{"compound": "LiSnNO", "space_group": "No. 59", "method": "TASK", "calculated E_g^dir [eV]": 2.427}
{"compound": "TaNbPd4", "space_group": "Cmmm", "system": "-1% biaxial strain in the (001) plane", "method": "HSEsol", "electronic DOS in a window of about ±0.2 eV centered on the Fermi energy [states/eV per atom]": 0.340, "energy relative to the unstrained structure [meV/atom]": 4.999, "avg. in-plane stress (+ = tension) [GPa]": -5.213}